When cubic PdCd (space group Pm-3m) (on the lattice of PdIn) is calculated with PBEsol+SOC, the electronic density of states near the Fermi level (within about 0.2 eV) is 0.417 states/eV per atom.
When gamma-MnS (at 4.5 GPa) is calculated with GGA-PBEsol (remark: not the ground state), the electronic density of states near the Fermi level (within about 0.2 eV) is 0.805 states/eV per atom, the average band velocity magnitude at EF is 2.397 10⁵ m/s, the spin polarization ratio near the Fermi energy is -38.51 %, the maximum site-projected spin moment is 4.027 μB, the E_MAE (easy axis > 0) is 0.001 meV atom⁻¹ and the volumetric magnetocrystalline anisotropy Kmc (positive for easy axis, negative for easy plane) is 0.006 MJ/m³. In the lab, MnS (wurtzite, P63mc) at ambient pressure shows an ordered moment of 5 μB (for Mn).
We ran rSCAN on orthorhombic Co3Pt2PdNi2 (space group Pmmm) (-1.2% uniaxial strain along [001]) and found that its electronic density of states near the Fermi level (within about 0.2 eV) is 0.819 states/eV per atom, its spin polarization ratio near the Fermi energy is -63.06 % and its maximum site-projected spin moment is 2.113 μB.
We ran MS-PBEl on hexagonal Cd2CoSn (space group P63/mmc) and found that its electronic density of states near the Fermi level (within about 0.2 eV) is 0.348 states/eV per atom.
We ran GGA-PBEsol on tetragonal Sc4Fe (space group I4/m) and found that its electronic density of states near the Fermi level (within about 0.2 eV) is 1.010 states/eV per atom.
When MnB4 (space group Pnnm) (+2.25% uniaxial strain along [100]) is calculated with r2SCAN+rVV10, the electronic density of states near the Fermi level (within about 0.2 eV) is 0.121 states/eV per atom, the spin polarization ratio near the Fermi energy is -19.81 % and the maximum site-projected spin moment is 0.703 μB.
When monoclinic ZnTeSe2 (space group C2/m) is calculated with vdW-DF3-opt2, the electronic density of states near the Fermi level (within about 0.2 eV) is 0.163 states/eV per atom and the average band velocity magnitude at EF is 4.109 10⁵ m/s.
We ran MS-B86bl on FeRhPt (space group I4mm) (+2.4% shear strain between [001] and [100]) (remark: not the ground state) and found that its electronic density of states near the Fermi level (within about 0.2 eV) is 1.217 states/eV per atom, its average band velocity magnitude at EF is 3.433 10⁵ m/s, its spin polarization ratio near the Fermi energy is 14.03 %, its maximum site-projected spin moment is 3.063 μB, its E_strain is 2.803 meV atom⁻¹ and its shear stress is 2.825 GPa.
When hexagonal Hf3Sn (space group P63/mmc) (on the lattice of Ti3Sn) is calculated with GGA-PBEsol, the electronic density of states near the Fermi level (within about 0.2 eV) is 0.650 states/eV per atom.
When orthorhombic MgHfPt4Ga2 (space group Amm2) is calculated with GGA-PBEsol, the electronic density of states near the Fermi level (within about 0.2 eV) is 0.303 states/eV per atom.
When tetragonal K3OsS4 (space group I4/mmm) (on the lattice of Rb3OsS4) is calculated with LDA, the electronic density of states near the Fermi level (within about 0.2 eV) is 0.935 states/eV per atom and the maximum site-projected spin moment is 0.000 μB.
When Sc5Ag4Cd (space group P4/mmm) is calculated with GGA-PBEsol, the electronic density of states near the Fermi level (within about 0.2 eV) is 0.906 states/eV per atom.
We ran WC on trigonal Si4GeSn3 (space group P3m1) (+0.8% biaxial strain in the (0001) plane) and found that its electronic density of states near the Fermi level (within about 0.2 eV) is 0.031 states/eV per atom.
We ran r2SCAN+D3(BJ)-ATM on Pd5Ag (space group C2/m) (+2% biaxial strain in the (001) plane, other dimensions held) and found that its electronic density of states near the Fermi level (within about 0.2 eV) is 1.659 states/eV per atom, its E_strain is 13.98 meV atom⁻¹ and its mean in-plane stress σ∥ (positive = tensile) is 6.921 GPa.
We ran TASK on tetragonal La2Pt4InSi3 (space group P-4m2) (+1% biaxial strain in the (001) plane) and found that its electronic density of states near the Fermi level (within about 0.2 eV) is 0.423 states/eV per atom.
When tetragonal Ti4IrAl5 (space group P4/mmm) is calculated with r2SCAN+rVV10, the electronic density of states near the Fermi level (within about 0.2 eV) is 0.749 states/eV per atom.
When tetragonal CaCuAsF (space group P4/nmm) (+0.5% uniaxial strain along [100]) is calculated with GGA-PBEsol, the electronic density of states near the Fermi level (within about 0.2 eV) is 0.402 states/eV per atom, the E_strain is 0.219 meV atom⁻¹ and the longitudinal stress in uniaxial tension (+) or compression (−) is 0.282 GPa.
When hexagonal HfMnC (space group P-62m) (-1.6% biaxial strain in the (0001) plane) is calculated with GGA-PBEsol, the electronic density of states near the Fermi level (within about 0.2 eV) is 0.628 states/eV per atom, the E_strain is 10.80 meV atom⁻¹ and the mean in-plane stress σ∥ (positive = tensile) is -9.574 GPa.
When orthorhombic Sr3Ni2O5 (space group Cmmm) is calculated with r²SCAN, the electronic density of states near the Fermi level (within about 0.2 eV) is 0.403 states/eV per atom and the maximum site-projected spin moment is 0.044 μB.
We ran r²SCAN on tetragonal YCo2P2 (space group P4/nmm) and found that its electronic density of states near the Fermi level (within about 0.2 eV) is 0.447 states/eV per atom, its spin polarization ratio near the Fermi energy is -0.06 % and its maximum site-projected spin moment is 0.792 μB.
When monoclinic AgAu3Sb (space group C2/c) is calculated with GGA-PBEsol, the electronic density of states near the Fermi level (within about 0.2 eV) is 0.366 states/eV per atom, the VRH shear modulus G is 15.42 GPa, the Hill Young's modulus EH is 44.49 GPa, the Poisson's ratio νH in the Hill approximation is 0.442, the polycrystalline longitudinal sound velocity is 3.171 km s⁻¹ and the transverse acoustic velocity vT in polycrystalline form is 1.019 km s⁻¹.
We ran HISS on rhombohedral MnCo2Al4 (space group R-3m) and found that its electronic density of states near the Fermi level (within about 0.2 eV) is 0.254 states/eV per atom, its spin polarization ratio near the Fermi energy is -35.23 % and its maximum site-projected spin moment is 3.834 μB.
When hexagonal V3N (space group P6322) is calculated with r2SCAN-L, the electronic density of states near the Fermi level (within about 0.2 eV) is 1.168 states/eV per atom.
We ran OFR2 on tetragonal LaAlO (space group P4/nmm) (+2% biaxial strain in the (001) plane) and found that its electronic density of states near the Fermi level (within about 0.2 eV) is 0.534 states/eV per atom, its E_strain is 5.443 meV atom⁻¹ and its mean in-plane stress σ∥ (positive = tensile) is 2.185 GPa.
We ran r²SCAN on rhombohedral TiTaRuCo3 (space group R3m) and found that its electronic density of states near the Fermi level (within about 0.2 eV) is 1.316 states/eV per atom.
When orthorhombic Cu4Zn3 (space group Immm) (at 5 GPa) is calculated with AM05, the electronic density of states near the Fermi level (within about 0.2 eV) is 0.258 states/eV per atom.
We ran GGA-PBEsol on triclinic Ag5PdAl (space group P1) (at 8 GPa) and found that its electronic density of states near the Fermi level (within about 0.2 eV) is 0.294 states/eV per atom.
We ran GGA-PBEsol on orthorhombic Nb4Ir3Rh (space group Pmmm) and found that its electronic density of states near the Fermi level (within about 0.2 eV) is 0.812 states/eV per atom.
We ran rSCAN on In4SbSe3 (space group I4/mmm) (+1% biaxial strain in the (001) plane) and found that its electronic density of states near the Fermi level (within about 0.2 eV) is 0.356 states/eV per atom.
When cubic MoTlF6 (space group Fm-3m) is calculated with LDA, the electronic density of states near the Fermi level (within about 0.2 eV) is 1.037 states/eV per atom, the spin polarization ratio near the Fermi energy is 99.75 % and the maximum site-projected spin moment is 0.783 μB.
We ran GGA-PBEsol on orthorhombic TaV2 (space group Cmmm) (+1.6% uniaxial strain along [100], other dimensions held) and found that its electronic density of states near the Fermi level (within about 0.2 eV) is 1.626 states/eV per atom, its E_strain is 3.053 meV atom⁻¹ and its longitudinal stress in uniaxial tension (+) or compression (−) is 4.086 GPa.
When Nb3Cr5 (space group Cmmm) is calculated with MGGAC, the electronic density of states near the Fermi level (within about 0.2 eV) is 0.667 states/eV per atom.